{"compound": "Mo3Ta5", "space_group": "P4/mmm", "system": "(110) surface plane, 4.5 Å film", "method": "EAM (force field)", "surface formation energy [J/m2]": 2.1}
{"compound": "Mo2V9", "space_group": "C2/m", "system": "(110) surface plane, 4.0 Å film", "method": "HISS", "WF [eV]": 3.9}
{"compound": "SnSc6MgN8", "space_group": "P-42m", "system": "Bi at the Sn position (Bi(Sn)), 1 in 4", "method": "DFT-PBEsol", "total magnetic moment per cell [μ_B]": 0.995, "largest atomic spin magnetic moment [μ_B]": 0.144}
{"compound": "Sn4ZrS2Se8", "space_group": "P3m1", "method": "HISS", "calculated largest E_g near the Fermi energy [eV]": 1.421, "calculated energy gap between occupied and unoccupied states [eV]": 1.421}
{"compound": "AuPdPt2Mg4", "space_group": "R-3m", "system": "(10-10) surface plane, 5.2 Å film", "method": "DFT-r2SCAN", "surface formation energy [J/m2]": 1.3}
{"compound": "In3PdMg12", "space_group": "P4/mmm", "system": "neutral Pd on the In site (Pd(In)) (site 2 of 2), 32-atom cell, from the pure elements", "method": "DFT-r2SCAN", "ΔE_f [eV]": -0.7}
{"compound": "ZrMg2O4", "space_group": "C2/m", "system": "(010) surface plane, 6.6 Å film", "method": "DFT-HSE06", "ionization potential [eV]": 6.2}
{"compound": "Ni4SrO8", "space_group": "R-3m", "method": "PBEsol+DMFT", "maximum long-time d-shell magnetic moment in the paramagnetic phase [μ_B]": 1.751, "maximum equal-time d-shell moment [μ_B]": 1.824}
{"compound": "Sr2OTe", "space_group": "Cmcm", "system": "(110) surface, 16.2 Å film", "method": "MS-B86bl", "calculated energy gap [eV]": 2.2}
{"compound": "Au4MnHf", "space_group": "P4/mmm", "system": "(101) surface plane, 9.6 Å film", "method": "DFT-HSE06", "D(E) averaged from about 0.2 eV below to about 0.2 eV above E_F [states/eV per atom]": 0.361, "spin polarization P close to the Fermi level [%]": -6.47, "largest atomic spin magnetic moment [μ_B]": 4.514}
{"compound": "AgLa2Si", "space_group": "P21/m", "system": "neutral Si self-interstitial (Si(i)), 32-atom cell", "method": "r²SCAN+SOC", "D(E) averaged from about 0.4 eV below to about 0.4 eV above E_F [states/eV per atom]": 0.824}
{"compound": "Zn4Hg3CdS8", "space_group": "P3m1", "system": "neutral Zn vacancy defect (Vac(Zn)) (site 4 of 4), 48-atom cell", "method": "r²SCAN+D4", "remark": "doubtful: the moment doesn't fit the electron count, so bands are partly filled on this k-mesh", "total magnetic moment per cell [μ_B]": 0.750, "largest atomic spin magnetic moment [μ_B]": 0.120}
{"compound": "hexagonal delafossite CuYO2", "system": "(11-20) surface plane, 3.5 Å film", "method": "r²SCAN+D3(BJ)", "conduction band minimum below the vacuum level [eV]": 2.3}
{"compound": "Pb2Tl2Se3", "space_group": "P-1", "method": "rev-vdW-DF2", "calculated largest E_g near the Fermi energy [eV]": 0.305, "calculated energy gap between occupied and unoccupied states [eV]": 0.305}
{"compound": "AuKRbBr4", "space_group": "Pmmm", "method": "vdW-DF3-opt1", "D(E) averaged from about 0.4 eV below to about 0.4 eV above E_F [states/eV per atom]": 0.282, "ΔE_mix vs. P4/mmm K2AuBr4 and P4/mmm Rb2AuBr4 [meV per atom]": 0.751}
{"compound": "SbS2", "space_group": "C2/m", "system": "nanosheet, 2 layers", "method": "GW (G₀W₀@r²SCAN)", "calculated min. direct gap [eV]": 2.342}
{"compound": "TiIn3", "space_group": "I4/mmm", "system": "(100) surface, 6.2 Å film", "method": "DFT (LDA)", "calculated energy gap [eV]": 0.0}
{"compound": "Sn2VTi2S10", "space_group": "C2/m", "system": "nanosheet, 1 layer", "method": "HSE06+D3(BJ)", "largest atomic spin magnetic moment [μ_B]": 1.066}
{"compound": "wadsleyite (Mg2SiO4)", "space_group": "Imma", "system": "Pt at the Si position (Pt(Si)), 1 in 8", "method": "DFT (LDA)", "calculated largest E_g near the Fermi energy [eV]": 2.060, "calculated energy gap between occupied and unoccupied states [eV]": 0.312, "observed": "undoped Mg2SiO4 (forsterite, Pnma): band gap = 7.8 eV"}
{"compound": "HfZn2O4", "space_group": "Pbam", "system": "Ta at the Hf position (Ta(Hf)), 1 in 4", "method": "DFT-r2SCAN", "remark": "doubtful: two programs disagree under PBEsol", "substitutional energy [eV]": 3.3}
{"compound": "Ti3MoC4", "space_group": "C2/m", "system": "(010) surface, 4.6 Å film", "method": "PET-OMat-S (machine-learned potential)", "surface formation energy [J/m2]": 3.3}
{"compound": "La2SnGe2", "space_group": "P4/mbm", "system": "Pb substituting for Sn, 1 in 6", "method": "BLYP", "D(E) averaged from about 0.4 eV below to about 0.4 eV above E_F [states/eV per atom]": 0.468}
{"compound": "Li2IrBr4Cl2", "space_group": "P-1", "method": "r²SCAN+D3(BJ)", "avg. distance from Br to its 3 NNs [Å]": 2.608}
{"compound": "Al4Ni2Co3Ru3", "space_group": "P2/m", "system": "Pd at the Co position (Pd(Co)) (8-fold site), 16.7% Pd", "method": "MS-PBEl", "remark": "doubtful", "total magnetic moment per cell [μ_B]": 5.928}